{"formula": "rhombohedral YbAgO2", "sg": "#166", "xc": "DFT (r2SCAN)", "cV(298 K) [kJ/(kg K)]": 0.267}
{"formula": "orthorhombic Rb2CuCl3", "sg": "#62", "xc": "r2SCAN+rVV10", "cV(298 K) [kJ/(kg K)]": 0.425}
{"formula": "BiBO3", "sg": "P21/c", "xc": "DFT (r2SCAN)", "cV(298 K) [kJ/(kg K)]": 0.313}
{"formula": "tetragonal Ra2H2Te", "sg": "#139", "xc": "r2SCAN+rVV10", "cV(298 K) [kJ/(kg K)]": 0.159}
{"formula": "AgZnNiF6", "sg": "C2/c", "xc": "r2SCAN+U", "cV(298 K) [kJ/(kg K)]": 0.562}
{"formula": "La4CuO7", "sg": "C2/m", "xc": "DFT (r2SCAN)", "cV(298 K) [kJ/(kg K)]": 0.349}
{"formula": "orthorhombic Li2CdGeO4", "sg": "#31", "xc": "DFT (r2SCAN)", "cV(298 K) [kJ/(kg K)]": 0.559}
{"formula": "orthorhombic BaEr2NiO5", "sg": "#71", "xc": "r2SCAN+U", "cV(298 K) [kJ/(kg K)]": 0.307}
{"formula": "triclinic ordered Ga1.75Al0.25O3", "sg": "#2", "xc": "DFT (r2SCAN)", "cV(298 K) [kJ/(kg K)]": 0.507}
{"formula": "chalcopyrite In0.5Ga0.5P", "xc": "DFT (r2SCAN)", "cV(298 K) [kJ/(kg K)]": 0.359}
{"formula": "orthorhombic Hg(NH2)Cl", "sg": "#51", "xc": "r2SCAN+rVV10", "cV(298 K) [kJ/(kg K)]": 0.291}
{"formula": "monoclinic CsCu2ICl2", "sg": "#11", "xc": "r2SCAN+rVV10", "cV(298 K) [kJ/(kg K)]": 0.317}